Relaxed structures from a DFT study of Cu substituting for Ni at the Σ5 (210)[001] symmetric tilt grain boundary in CsCl-type NiAl

They can include metastable forms and reference structures, such as a clean host or a free molecule. Learned potentials proposed many of the starting structures, and made any amorphous part.

A periodic cell (Al88CuNi87), relaxed in r2SCAN with the first 24 atoms held:
176
Lattice="5.7275 6.4036 0 -5.7275 6.4036 0 0 0 28.8485" pbc="T T T"
Al -2.148 4.396 0.746
Al 0.716 4.396 0.746
Al 3.58 4.396 0.746
Al 0.716 10.8 0.746
Ni -3.58 6.177 1.605
Ni -0.716 6.177 1.605
Ni 2.148 6.177 1.605
Ni 5.012 6.177 1.605
Al 0.716 1.721 1.888
Al -2.148 8.125 1.888
Al 0.716 8.125 1.888
Al 3.58 8.125 1.888
Ni -2.148 4.043 27.233
Ni 0.716 4.044 27.233
Ni 3.58 4.043 27.233
Ni 0.716 10.447 27.233
Al -0.716 2.226 28.099
Al -3.58 8.63 28.099
Al -0.716 8.63 28.099
Al 2.148 8.63 28.099
Ni -5.012 6.721 28.502
Ni -2.148 6.721 28.502
Ni 0.716 6.721 28.502
Ni 3.58 6.721 28.502
Ni -0.716 3.614 2.637
Ni 2.148 3.614 2.637
Ni -0.716 10.017 2.637
Ni 2.148 10.017 2.637
Al -2.148 5.538 3.387
Al 0.716 5.538 3.387
Al 3.58 5.538 3.387
Al 0.716 11.941 3.387
Ni -0.716 1.113 3.922
Ni -3.581 7.517 3.922
Ni -0.716 7.518 3.923
Ni 2.148 7.517 3.922
Al -2.148 2.989 4.576
Al 0.715 2.989 4.576
Al -2.149 9.393 4.575
Al 0.716 9.393 4.575
Ni -3.58 4.886 5.262
Ni -0.717 4.886 5.262
Ni 2.147 4.886 5.262
Ni -0.716 11.29 5.262
Al -5.013 6.827 5.87
Al -2.149 6.827 5.868
Al 0.716 6.827 5.868
Al 3.579 6.827 5.87
Ni -0.717 2.329 6.483
Ni -3.582 8.732 6.481
Ni -0.717 8.733 6.48
Ni 2.148 8.732 6.481
Al -2.15 4.26 7.169
Al 0.715 4.26 7.169
Al 3.577 4.261 7.168
Al 0.716 10.665 7.168
Ni -3.581 6.198 7.806
Ni -0.718 6.196 7.802
Ni 2.145 6.198 7.806
Ni 5.01 6.197 7.808
Al 0.714 1.715 8.427
Al -2.148 8.119 8.423
Al 0.712 8.119 8.423
Al 3.578 8.118 8.427
Ni -0.719 3.649 9.086
Ni 2.148 3.651 9.089
Ni -0.718 10.049 9.077
Ni 2.143 10.054 9.09
Al -2.149 5.554 9.732
Al 0.712 5.554 9.732
Al 3.578 5.551 9.735
Al 0.713 11.955 9.735
Ni -0.718 1.062 10.364
Ni -3.57 7.476 10.351
Ni -0.719 7.473 10.364
Ni 2.133 7.475 10.352
Al -2.148 2.993 10.966
Al 0.71 2.994 10.965
Al -2.147 9.402 10.97
Al 0.71 9.401 10.97
Ni -3.578 4.878 11.68
Ni -0.719 4.885 11.677
Ni 2.139 4.879 11.68
Ni -0.718 11.293 11.708
Al -4.989 6.826 12.26
Al -2.147 6.827 12.297
Al 0.707 6.827 12.297
Al 3.553 6.825 12.262
Ni -0.718 2.327 12.81
Ni -3.592 8.737 12.803
Ni 2.154 8.735 12.804
Ni -0.72 8.756 12.816
Al 3.547 4.139 13.67
Al -2.143 4.159 13.669
Al 0.705 4.16 13.669
Al 0.742 10.54 13.67
Ni -3.579 6.067 14.068
Ni -0.72 6.077 14.079
Ni 2.14 6.069 14.069
Cu 5.012 6.125 14.101
Al -0.72 2.045 15.197
Al -3.589 8.393 15.169
Al -0.72 8.403 15.179
Al 2.149 8.393 15.169
Ni -5.022 6.612 16.033
Ni -2.162 6.62 16.029
Ni 0.721 6.62 16.029
Ni 3.584 6.611 16.032
Al -3.584 4.668 16.31
Al -0.72 4.681 16.319
Al 2.145 4.668 16.31
Al -0.72 11.059 16.369
Ni -2.157 2.78 17.07
Ni 0.717 2.78 17.071
Ni -2.16 9.173 17.071
Ni 0.718 9.172 17.071
Al -0.719 0.853 17.819
Al -3.585 7.253 17.817
Al -0.72 7.253 17.812
Al 2.147 7.253 17.816
Ni -2.152 5.277 18.35
Ni 0.714 5.277 18.35
Ni 3.571 5.277 18.357
Ni 0.719 11.68 18.357
Al -0.719 3.401 19.008
Al 2.145 3.4 19.01
Al -0.719 9.801 19.009
Al 2.145 9.803 19.01
Ni 0.713 1.503 19.692
Ni -2.149 7.905 19.693
Ni 0.712 7.904 19.692
Ni 3.577 7.906 19.692
Al -3.581 5.965 20.302
Al -0.718 5.963 20.298
Al 2.144 5.965 20.302
Al 5.009 5.965 20.3
Ni -2.149 4.059 20.916
Ni 0.713 4.059 20.916
Ni 3.578 4.06 20.915
Ni 0.714 10.464 20.915
Al -0.718 2.126 21.601
Al -3.581 8.529 21.6
Al -0.717 8.53 21.6
Al 2.146 8.529 21.6
Ni -5.013 6.592 22.237
Ni -2.148 6.592 22.236
Ni 0.713 6.592 22.236
Ni 3.578 6.592 22.237
Al -3.581 4.672 22.86
Al -0.717 4.672 22.86
Al 2.146 4.672 22.86
Al -0.717 11.076 22.86
Ni -2.149 2.736 23.518
Ni 0.715 2.736 23.518
Ni -2.149 9.14 23.517
Ni 0.715 9.14 23.518
Al -0.717 0.833 24.164
Al -3.58 7.236 24.163
Al -0.717 7.236 24.163
Al 2.147 7.236 24.163
Ni -2.148 5.323 24.797
Ni 0.715 5.323 24.797
Ni 3.579 5.323 24.797
Ni 0.715 11.727 24.797
Al -0.716 3.393 25.396
Al 2.147 3.393 25.396
Al -0.716 9.797 25.396
Al 2.147 9.797 25.396
Ni 0.716 1.505 26.106
Ni -2.148 7.909 26.106
Ni 0.716 7.909 26.106
Ni 3.58 7.909 26.106
Al -3.58 5.967 26.729
Al -0.716 5.967 26.729
Al 2.148 5.967 26.729
Al 5.012 5.967 26.729

A periodic cell (Al88CuNi87), relaxed in r2SCAN with the first 24 atoms held:
176
Lattice="5.7275 6.4036 0 -5.7275 6.4036 0 0 0 28.8485" pbc="T T T"
Al -2.148 4.396 0.746
Al 0.716 4.396 0.746
Al 3.58 4.396 0.746
Al 0.716 10.8 0.746
Ni -3.58 6.177 1.605
Ni -0.716 6.177 1.605
Ni 2.148 6.177 1.605
Ni 5.012 6.177 1.605
Al 0.716 1.721 1.888
Al -2.148 8.125 1.888
Al 0.716 8.125 1.888
Al 3.58 8.125 1.888
Ni -2.148 4.043 27.233
Ni 0.716 4.044 27.233
Ni 3.58 4.043 27.233
Ni 0.716 10.447 27.233
Al -0.716 2.226 28.099
Al -3.58 8.63 28.099
Al -0.716 8.63 28.099
Al 2.148 8.63 28.099
Ni -5.012 6.721 28.502
Ni -2.148 6.721 28.502
Ni 0.716 6.721 28.502
Ni 3.58 6.721 28.502
Ni -0.715 3.614 2.638
Ni 2.148 3.614 2.638
Ni -0.716 10.017 2.637
Ni 2.148 10.017 2.638
Al -2.148 5.538 3.388
Al 0.716 5.539 3.388
Al 3.58 5.539 3.388
Al 0.716 11.942 3.388
Ni -0.716 1.115 3.923
Ni -3.58 7.518 3.922
Ni -0.717 7.518 3.922
Ni 2.147 7.518 3.923
Al -2.148 2.991 4.577
Al 0.716 2.991 4.578
Al -2.148 9.394 4.578
Al 0.715 9.394 4.578
Ni -3.58 4.887 5.264
Ni -0.716 4.887 5.264
Ni 2.148 4.888 5.264
Ni -0.717 11.292 5.263
Al -5.012 6.829 5.871
Al -2.149 6.829 5.871
Al 0.714 6.829 5.871
Al 3.579 6.83 5.87
Ni -0.716 2.331 6.484
Ni -3.58 8.734 6.486
Ni -0.718 8.734 6.486
Ni 2.146 8.735 6.485
Al -2.149 4.264 7.17
Al 0.716 4.264 7.171
Al 3.578 4.264 7.172
Al 0.713 10.668 7.171
Ni -3.582 6.2 7.809
Ni -0.717 6.2 7.809
Ni 2.147 6.203 7.807
Ni 5.009 6.203 7.807
Al 0.715 1.718 8.431
Al -2.15 8.121 8.433
Al 0.713 8.122 8.431
Al 3.578 8.124 8.429
Ni -0.717 3.655 9.087
Ni 2.146 3.653 9.091
Ni -0.719 10.057 9.091
Ni 2.144 10.059 9.087
Al -2.15 5.558 9.736
Al 0.716 5.558 9.735
Al 3.577 5.557 9.736
Al 0.711 11.962 9.735
Ni -0.723 1.073 10.365
Ni -3.584 7.469 10.372
Ni -0.718 7.469 10.372
Ni 2.148 7.476 10.365
Al -2.151 3.003 10.965
Al 0.712 2.997 10.968
Al -2.151 9.396 10.969
Al 0.714 9.4 10.967
Ni -3.585 4.89 11.681
Ni -0.717 4.89 11.682
Ni 2.147 4.88 11.68
Ni -0.721 11.284 11.68
Al -5.025 6.829 12.297
Al -2.151 6.825 12.31
Al 0.723 6.829 12.297
Al 3.576 6.826 12.3
Ni -0.728 2.352 12.804
Ni -3.587 8.743 12.806
Ni -0.714 8.743 12.806
Ni 2.152 8.756 12.804
Al -2.151 4.176 13.678
Al 0.712 4.162 13.668
Al 3.577 4.155 13.671
Al 0.714 10.566 13.667
Ni -3.605 6.083 14.08
Ni -0.697 6.083 14.081
Ni 2.149 6.065 14.075
Ni 5.005 6.065 14.076
Al -0.729 1.991 15.164
Al -3.623 8.431 15.162
Al -0.68 8.43 15.162
Al 2.154 8.395 15.164
Ni -5.036 6.618 16.034
Cu -2.152 6.607 15.979
Ni 0.735 6.618 16.034
Ni 3.576 6.616 16.032
Al -3.619 4.645 16.315
Al -0.684 4.646 16.315
Al 2.152 4.665 16.319
Al -0.727 11.068 16.318
Ni -2.152 2.786 17.055
Ni 0.714 2.763 17.07
Ni -2.152 9.157 17.053
Ni 0.708 9.166 17.07
Al -0.727 0.854 17.82
Al -3.605 7.254 17.824
Al -0.697 7.254 17.824
Al 2.152 7.258 17.821
Ni -2.151 5.288 18.319
Ni 0.721 5.274 18.346
Ni 0.706 11.677 18.346
Ni 3.577 5.276 18.352
Al -0.722 3.408 19.002
Al 2.147 3.398 19.004
Al -0.721 9.802 19.004
Al 2.148 9.811 19.002
Ni 0.703 1.511 19.699
Ni -2.15 7.901 19.676
Ni 0.723 7.914 19.699
Ni 3.577 7.914 19.697
Al -3.582 5.964 20.292
Al -0.718 5.964 20.292
Al 2.147 5.965 20.299
Al 5.008 5.965 20.299
Ni -2.15 4.06 20.915
Ni 0.712 4.061 20.91
Ni 3.578 4.058 20.911
Ni 0.716 10.465 20.91
Al -0.719 2.129 21.604
Al -3.579 8.529 21.595
Al -0.72 8.529 21.595
Al 2.147 8.533 21.604
Ni -5.013 6.592 22.233
Ni -2.149 6.589 22.229
Ni 0.714 6.593 22.233
Ni 3.578 6.591 22.237
Al -3.582 4.673 22.859
Al -0.716 4.673 22.859
Al 2.146 4.672 22.857
Al -0.717 11.075 22.857
Ni -2.149 2.737 23.521
Ni 0.718 2.736 23.517
Ni -2.149 9.14 23.515
Ni 0.712 9.139 23.517
Al -0.715 0.833 24.163
Al -3.579 7.235 24.16
Al -0.718 7.235 24.16
Al 2.146 7.236 24.163
Ni -2.148 5.321 24.796
Ni 0.716 5.323 24.796
Ni 3.579 5.324 24.795
Ni 0.715 11.726 24.796
Al -0.715 3.393 25.396
Al 2.148 3.394 25.395
Al -0.717 9.797 25.395
Al 2.146 9.797 25.396
Ni 0.717 1.505 26.106
Ni -2.148 7.909 26.105
Ni 0.715 7.909 26.106
Ni 3.58 7.909 26.104
Al -3.58 5.967 26.728
Al -0.716 5.967 26.728
Al 2.148 5.967 26.728
Al 5.012 5.967 26.728

A periodic cell (Al88CuNi87), relaxed in r2SCAN with the first 24 atoms held:
176
Lattice="5.7275 6.4036 0 -5.7275 6.4036 0 0 0 28.8485" pbc="T T T"
Al -2.148 4.396 0.746
Al 0.716 4.396 0.746
Al 3.58 4.396 0.746
Al 0.716 10.8 0.746
Ni -3.58 6.177 1.605
Ni -0.716 6.177 1.605
Ni 2.148 6.177 1.605
Ni 5.012 6.177 1.605
Al 0.716 1.721 1.888
Al -2.148 8.125 1.888
Al 0.716 8.125 1.888
Al 3.58 8.125 1.888
Ni -2.148 4.043 27.233
Ni 0.716 4.044 27.233
Ni 3.58 4.043 27.233
Ni 0.716 10.447 27.233
Al -0.716 2.226 28.099
Al -3.58 8.63 28.099
Al -0.716 8.63 28.099
Al 2.148 8.63 28.099
Ni -5.012 6.721 28.502
Ni -2.148 6.721 28.502
Ni 0.716 6.721 28.502
Ni 3.58 6.721 28.502
Ni -0.715 3.613 2.637
Ni 2.147 3.614 2.638
Ni -0.716 10.018 2.638
Ni 2.149 10.017 2.637
Al -2.147 5.538 3.387
Al 0.715 5.537 3.387
Al 3.579 5.537 3.386
Al 0.716 11.941 3.386
Ni -0.716 1.112 3.921
Ni -3.58 7.516 3.923
Ni -0.716 7.52 3.927
Ni 2.147 7.516 3.923
Al -2.147 2.987 4.576
Al 0.714 2.987 4.576
Al -2.15 9.393 4.575
Al 0.717 9.393 4.575
Ni -3.578 4.884 5.26
Ni -0.717 4.882 5.263
Ni 2.145 4.884 5.26
Ni -0.717 11.289 5.26
Al -5.013 6.825 5.868
Al -2.147 6.824 5.868
Al 0.713 6.824 5.868
Al 3.579 6.825 5.868
Ni -0.717 2.323 6.484
Ni -3.581 8.729 6.483
Ni -0.717 8.73 6.478
Ni 2.147 8.729 6.483
Al -2.148 4.256 7.169
Al 0.713 4.256 7.169
Al 3.576 4.259 7.164
Al 0.716 10.662 7.164
Ni -3.577 6.196 7.798
Ni -0.718 6.19 7.808
Ni 2.142 6.196 7.798
Ni 5.01 6.194 7.805
Al 0.714 1.713 8.43
Al -2.151 8.111 8.428
Al 0.714 8.111 8.428
Al 3.578 8.116 8.43
Ni -0.719 3.649 9.091
Ni 2.148 3.648 9.085
Ni -0.719 10.043 9.066
Ni 2.142 10.051 9.085
Al -2.153 5.553 9.736
Al 0.715 5.553 9.736
Al 3.57 5.557 9.719
Al 0.72 11.96 9.719
Ni -0.719 1.074 10.37
Ni -3.593 7.459 10.372
Ni -0.719 7.466 10.368
Ni 2.155 7.459 10.372
Al -2.154 2.998 10.97
Al 0.716 2.998 10.97
Al -2.162 9.379 10.954
Al 0.724 9.379 10.954
Ni -3.581 4.887 11.685
Ni -0.719 4.887 11.681
Ni 2.143 4.887 11.685
Cu -0.719 11.285 11.734
Al -2.148 6.83 12.305
Al 0.709 6.83 12.305
Al -4.997 6.859 12.324
Al 3.559 6.859 12.324
Ni -0.72 2.355 12.808
Ni -3.565 8.767 12.811
Ni -0.719 8.763 12.808
Ni 2.127 8.768 12.811
Al -2.147 4.163 13.677
Al 0.709 4.162 13.677
Al 3.558 4.152 13.741
Al 0.732 10.555 13.741
Ni -3.573 6.071 14.082
Ni -0.718 6.072 14.082
Ni 2.135 6.071 14.082
Ni 5.009 6.07 14.082
Al -0.719 1.99 15.173
Al -3.587 8.39 15.173
Al -0.719 8.388 15.17
Al 2.148 8.39 15.173
Ni -5.012 6.608 16.031
Ni -2.151 6.612 16.035
Ni 0.712 6.612 16.035
Ni 3.574 6.608 16.031
Al -3.577 4.664 16.326
Al -0.719 4.663 16.318
Al 2.138 4.664 16.326
Al -0.719 11.069 16.329
Ni -2.15 2.769 17.067
Ni 0.709 2.769 17.067
Ni -2.153 9.176 17.061
Ni 0.712 9.176 17.061
Al -0.719 0.844 17.814
Al -3.582 7.251 17.816
Al -0.719 7.252 17.817
Al 2.144 7.251 17.816
Ni -2.149 5.273 18.354
Ni 0.711 5.273 18.354
Ni 3.575 5.272 18.353
Ni 0.716 11.676 18.353
Al -0.719 3.395 19.006
Al 2.145 3.395 19.005
Al -0.719 9.8 19.005
Al 2.145 9.799 19.005
Ni 0.713 1.498 19.69
Ni -2.15 7.903 19.693
Ni 0.713 7.903 19.693
Ni 3.577 7.902 19.69
Al -3.581 5.961 20.3
Al -0.718 5.961 20.301
Al 2.145 5.961 20.3
Al 5.01 5.961 20.299
Ni -2.15 4.056 20.913
Ni 0.714 4.056 20.913
Ni 3.578 4.056 20.913
Ni 0.714 10.459 20.913
Al -0.718 2.123 21.599
Al -3.582 8.527 21.599
Al -0.718 8.528 21.6
Al 2.146 8.527 21.599
Ni -5.013 6.589 22.236
Ni -2.149 6.59 22.237
Ni 0.715 6.59 22.237
Ni 3.578 6.589 22.236
Al -3.581 4.67 22.859
Al -0.717 4.67 22.859
Al 2.147 4.67 22.859
Al -0.717 11.073 22.859
Ni -2.148 2.735 23.517
Ni 0.715 2.735 23.517
Ni -2.149 9.138 23.517
Ni 0.715 9.138 23.517
Al -0.717 0.831 24.163
Al -3.581 7.235 24.163
Al -0.717 7.235 24.163
Al 2.148 7.235 24.163
Ni -2.149 5.322 24.796
Ni 0.716 5.322 24.796
Ni 3.579 5.321 24.796
Ni 0.715 11.725 24.796
Al -0.716 3.393 25.395
Al 2.147 3.392 25.395
Al -0.716 9.796 25.396
Al 2.148 9.796 25.395
Ni 0.716 1.505 26.106
Ni -2.148 7.908 26.106
Ni 0.716 7.908 26.106
Ni 3.58 7.908 26.106
Al -3.58 5.967 26.728
Al -0.716 5.967 26.728
Al 2.148 5.967 26.728
Al 5.012 5.966 26.728

A periodic cell (Al88CuNi87), relaxed in r2SCAN with the first 24 atoms held:
176
Lattice="5.7275 6.4036 0 -5.7275 6.4036 0 0 0 28.8485" pbc="T T T"
Al -2.148 4.396 0.746
Al 0.716 4.396 0.746
Al 3.58 4.396 0.746
Al 0.716 10.8 0.746
Ni -3.58 6.177 1.605
Ni -0.716 6.177 1.605
Ni 2.148 6.177 1.605
Ni 5.012 6.177 1.605
Al 0.716 1.721 1.888
Al -2.148 8.125 1.888
Al 0.716 8.125 1.888
Al 3.58 8.125 1.888
Ni -2.148 4.043 27.233
Ni 0.716 4.044 27.233
Ni 3.58 4.043 27.233
Ni 0.716 10.447 27.233
Al -0.716 2.226 28.099
Al -3.58 8.63 28.099
Al -0.716 8.63 28.099
Al 2.148 8.63 28.099
Ni -5.012 6.721 28.502
Ni -2.148 6.721 28.502
Ni 0.716 6.721 28.502
Ni 3.58 6.721 28.502
Ni -0.716 3.614 2.638
Ni 2.148 3.613 2.637
Ni -0.716 10.017 2.636
Ni 2.148 10.017 2.637
Al -2.148 5.537 3.386
Al 0.717 5.537 3.386
Al 3.58 5.537 3.386
Al 0.716 11.941 3.386
Ni -0.716 1.113 3.922
Ni -3.58 7.517 3.922
Ni -0.716 7.516 3.922
Ni 2.148 7.516 3.922
Al -2.149 2.988 4.575
Al 0.716 2.988 4.575
Al -2.148 9.392 4.575
Al 0.715 9.392 4.575
Ni -3.582 4.884 5.26
Ni -0.716 4.886 5.259
Ni 2.149 4.885 5.26
Ni -0.717 11.288 5.26
Al -5.013 6.825 5.869
Al -2.15 6.825 5.867
Al 0.716 6.825 5.867
Al 3.579 6.825 5.869
Ni -0.717 2.325 6.481
Ni -3.581 8.73 6.482
Ni -0.717 8.729 6.482
Ni 2.147 8.73 6.482
Al -2.148 4.259 7.163
Al 0.713 4.259 7.163
Al 3.579 4.259 7.167
Al 0.713 10.663 7.167
Ni -3.581 6.195 7.804
Ni -0.718 6.192 7.795
Ni 2.145 6.196 7.804
Ni 5.01 6.194 7.806
Al 0.714 1.711 8.427
Al -2.149 8.113 8.428
Al 0.712 8.113 8.428
Al 3.578 8.115 8.426
Ni -0.718 3.648 9.083
Ni 2.139 3.65 9.073
Ni -0.719 10.051 9.085
Ni 2.152 10.054 9.072
Al -2.15 5.553 9.73
Al 0.714 5.553 9.729
Al 3.579 5.553 9.733
Al 0.712 11.957 9.733
Ni -0.719 1.069 10.366
Ni -3.586 7.467 10.367
Ni -0.718 7.468 10.375
Ni 2.148 7.467 10.366
Al -2.163 9.397 10.945
Al 0.726 9.399 10.943
Al -2.151 2.995 10.963
Al 0.712 2.995 10.964
Ni -3.596 4.87 11.68
Ni -0.719 4.88 11.677
Ni 2.158 4.869 11.679
Ni -0.719 11.276 11.685
Al -5.018 6.825 12.303
Al -2.172 6.792 12.281
Al 0.735 6.791 12.28
Al 3.579 6.824 12.302
Ni -0.72 2.35 12.805
Cu -0.716 8.726 12.837
Ni -3.588 8.751 12.805
Ni 2.147 8.751 12.804
Al -2.148 4.168 13.675
Al 0.71 4.167 13.675
Al 3.556 4.19 13.691
Al 0.735 10.596 13.692
Ni -3.569 6.091 14.082
Ni -0.718 6.089 14.075
Ni 2.133 6.09 14.082
Ni 5.008 6.077 14.079
Al -0.72 1.998 15.167
Al -3.581 8.405 15.173
Al -0.719 8.407 15.235
Al 2.141 8.405 15.172
Ni -5.016 6.618 16.029
Ni -2.149 6.62 16.038
Ni 0.711 6.62 16.038
Ni 3.576 6.619 16.03
Al -3.578 4.675 16.32
Al -0.719 4.672 16.316
Al 2.139 4.675 16.32
Al -0.719 11.074 16.317
Ni -2.15 2.777 17.064
Ni 0.709 2.777 17.064
Ni -2.164 9.188 17.081
Ni 0.723 9.188 17.082
Al -0.719 0.852 17.815
Al -3.585 7.256 17.817
Al -0.719 7.258 17.826
Al 2.147 7.257 17.817
Ni -2.149 5.28 18.352
Ni 0.712 5.28 18.352
Ni 3.577 5.276 18.351
Ni 0.714 11.68 18.351
Al -0.719 3.402 19.007
Al 2.14 3.403 19.012
Al -0.719 9.806 19.011
Al 2.15 9.807 19.012
Ni 0.711 1.503 19.693
Ni -2.153 7.91 19.695
Ni 0.716 7.91 19.695
Ni 3.579 7.906 19.693
Al -3.582 5.966 20.3
Al -0.718 5.968 20.302
Al 2.146 5.966 20.3
Al 5.009 5.965 20.299
Ni -2.148 4.062 20.916
Ni 0.712 4.062 20.916
Ni 3.577 4.061 20.917
Ni 0.715 10.465 20.917
Al -0.718 2.128 21.601
Al -3.583 8.532 21.601
Al -0.718 8.532 21.601
Al 2.148 8.532 21.601
Ni -5.013 6.593 22.236
Ni -2.15 6.595 22.236
Ni 0.715 6.595 22.236
Ni 3.579 6.593 22.236
Al -3.58 4.674 22.861
Al -0.717 4.675 22.861
Al 2.146 4.674 22.861
Al -0.717 11.077 22.861
Ni -2.148 2.738 23.518
Ni 0.715 2.738 23.518
Ni -2.149 9.141 23.518
Ni 0.715 9.141 23.518
Al -0.717 0.834 24.163
Al -3.581 7.237 24.163
Al -0.717 7.237 24.164
Al 2.147 7.237 24.163
Ni -2.148 5.324 24.798
Ni 0.715 5.324 24.798
Ni 3.579 5.324 24.797
Ni 0.715 11.727 24.797
Al -0.716 3.394 25.396
Al 2.147 3.394 25.396
Al -0.716 9.798 25.396
Al 2.148 9.798 25.396
Ni 0.716 1.506 26.106
Ni -2.148 7.909 26.106
Ni 0.716 7.91 26.106
Ni 3.58 7.91 26.106
Al -3.58 5.967 26.729
Al -0.716 5.968 26.729
Al 2.148 5.968 26.729
Al 5.011 5.967 26.729

A periodic cell (Al88CuNi87), relaxed in r2SCAN with the first 24 atoms held:
176
Lattice="5.7275 6.4036 0 -5.7275 6.4036 0 0 0 28.8485" pbc="T T T"
Al -2.148 4.396 0.746
Al 0.716 4.396 0.746
Al 3.58 4.396 0.746
Al 0.716 10.8 0.746
Ni -3.58 6.177 1.605
Ni -0.716 6.177 1.605
Ni 2.148 6.177 1.605
Ni 5.012 6.177 1.605
Al 0.716 1.721 1.888
Al -2.148 8.125 1.888
Al 0.716 8.125 1.888
Al 3.58 8.125 1.888
Ni -2.148 4.043 27.233
Ni 0.716 4.044 27.233
Ni 3.58 4.043 27.233
Ni 0.716 10.447 27.233
Al -0.716 2.226 28.099
Al -3.58 8.63 28.099
Al -0.716 8.63 28.099
Al 2.148 8.63 28.099
Ni -5.012 6.721 28.502
Ni -2.148 6.721 28.502
Ni 0.716 6.721 28.502
Ni 3.58 6.721 28.502
Ni -0.716 3.614 2.637
Ni 2.148 3.614 2.637
Ni -0.716 10.018 2.637
Ni 2.148 10.018 2.637
Al -2.148 5.539 3.387
Al 0.716 5.539 3.387
Al 3.58 5.539 3.387
Al 0.716 11.943 3.387
Ni -0.717 1.115 3.922
Ni -3.58 7.519 3.922
Ni -0.716 7.519 3.922
Ni 2.148 7.519 3.922
Al -2.148 2.992 4.577
Al 0.715 2.991 4.577
Al -2.148 9.395 4.577
Al 0.716 9.395 4.577
Ni -3.58 4.89 5.262
Ni -0.717 4.89 5.262
Ni 2.147 4.888 5.262
Ni -0.716 11.292 5.262
Al -5.013 6.831 5.869
Al -2.149 6.831 5.869
Al 0.715 6.831 5.869
Al 3.579 6.83 5.87
Ni -0.718 2.332 6.484
Ni -3.582 8.736 6.483
Ni -0.716 8.736 6.483
Ni 2.148 8.735 6.484
Al -2.149 4.266 7.169
Al 0.713 4.266 7.168
Al 3.578 4.266 7.168
Al 0.716 10.669 7.168
Ni -3.581 6.205 7.806
Ni -0.718 6.205 7.806
Ni 2.145 6.202 7.806
Ni 5.01 6.202 7.806
Al 0.713 1.719 8.429
Al -2.15 8.125 8.427
Al 0.715 8.123 8.429
Al 3.578 8.121 8.431
Ni -0.721 3.655 9.086
Ni 2.143 3.658 9.083
Ni -0.716 10.061 9.083
Ni 2.148 10.058 9.086
Al -2.15 5.56 9.732
Al 0.711 5.56 9.733
Al 3.577 5.561 9.732
Al 0.716 11.964 9.733
Ni -0.717 1.067 10.371
Ni -3.581 7.476 10.364
Ni -0.721 7.476 10.364
Ni 2.144 7.47 10.371
Al -2.151 2.995 10.968
Al 0.711 3.001 10.961
Al -2.151 9.409 10.956
Al 0.716 9.404 10.961
Ni -3.579 4.885 11.676
Ni -0.723 4.886 11.676
Ni 2.143 4.892 11.677
Ni -0.717 11.295 11.677
Al -5.007 6.83 12.3
Al -2.151 6.83 12.299
Al 0.705 6.83 12.3
Al 3.577 6.829 12.305
Ni -0.715 2.346 12.807
Ni 2.14 8.75 12.807
Ni -3.579 8.761 12.785
Ni -0.723 8.761 12.785
Al -2.151 4.155 13.67
Al 0.715 4.164 13.663
Al 3.577 4.17 13.675
Al 0.712 10.568 13.664
Ni -3.576 6.062 14.077
Ni -0.725 6.062 14.077
Ni 2.136 6.08 14.074
Ni 5.018 6.079 14.074
Al -3.613 8.387 15.128
Al -0.69 8.387 15.129
Al -0.728 1.995 15.171
Al 2.153 8.398 15.171
Ni -5.006 6.629 16.029
Ni -2.151 6.638 16.03
Ni 0.704 6.629 16.029
Ni 3.576 6.609 16.027
Al -3.577 4.672 16.312
Al -0.725 4.673 16.312
Al 2.116 4.69 16.297
Al -0.691 11.094 16.297
Cu -2.152 9.172 17.039
Ni -2.152 2.775 17.065
Ni 0.705 2.775 17.06
Ni 0.718 9.178 17.06
Al -0.723 0.845 17.814
Al -3.598 7.227 17.828
Al -0.703 7.227 17.828
Al 2.148 7.248 17.814
Ni -2.15 5.271 18.348
Ni 0.721 5.262 18.347
Ni 3.577 5.261 18.342
Ni 0.706 11.665 18.347
Al -0.72 3.396 19.006
Al 2.131 3.396 19.029
Al -0.704 9.799 19.029
Al 2.146 9.799 19.006
Ni 0.711 1.496 19.693
Ni -2.151 7.899 19.693
Ni 0.716 7.9 19.693
Ni 3.577 7.904 19.693
Al -3.582 5.956 20.302
Al -0.718 5.957 20.302
Al 2.146 5.957 20.297
Al 5.009 5.957 20.297
Ni -2.15 4.05 20.915
Ni 0.707 4.054 20.925
Ni 3.578 4.053 20.915
Ni 0.722 10.458 20.925
Al -0.718 2.118 21.602
Al -3.582 8.523 21.602
Al -0.717 8.523 21.602
Al 2.147 8.522 21.602
Ni -5.012 6.584 22.237
Ni -2.149 6.585 22.241
Ni 0.714 6.584 22.237
Ni 3.578 6.582 22.235
Al -3.579 4.666 22.864
Al -0.719 4.666 22.864
Al 2.147 4.666 22.861
Al -0.717 11.07 22.861
Ni -2.149 2.728 23.52
Ni 0.714 2.731 23.52
Ni -2.149 9.134 23.52
Ni 0.716 9.134 23.52
Al -0.717 0.827 24.163
Al -3.581 7.232 24.165
Al -0.716 7.232 24.165
Al 2.148 7.231 24.163
Ni -2.148 5.322 24.797
Ni 0.716 5.319 24.798
Ni 3.579 5.319 24.798
Ni 0.715 11.723 24.798
Al -0.717 3.391 25.397
Al 2.147 3.391 25.397
Al -0.716 9.794 25.397
Al 2.148 9.794 25.397
Ni 0.715 1.504 26.106
Ni -2.148 7.907 26.106
Ni 0.716 7.908 26.106
Ni 3.58 7.907 26.107
Al -3.58 5.966 26.729
Al -0.716 5.966 26.729
Al 2.148 5.966 26.729
Al 5.011 5.966 26.729
